DFT results

CoSi2 (cobalt silicide) (Fm-3m), (111) cleavage through a layer of substitutional O on Si sites, fluorite (C1) structure, 2.05 O atoms/nm², i.e. 1 per 4 primitive cells of the cleavage plane, no net charge in the cell, fracture between atomic planes separated by 1.53 Å, both surfaces terminated by Si | r²SCAN+rVV10 on r²SCAN geometries (remark: not checked against measurements; r2SCAN probably overstates the clean faces' magnetism) | change in relaxed work of separation per O atom (bulk-to-surface segregation energy, negative if embrittling) -1.71 eV | relative shift of the relaxed separation work from the pure-crystal value -14.6 % | Griffith work of fracture after relaxation (both fracture surfaces together) 3.28 J/m²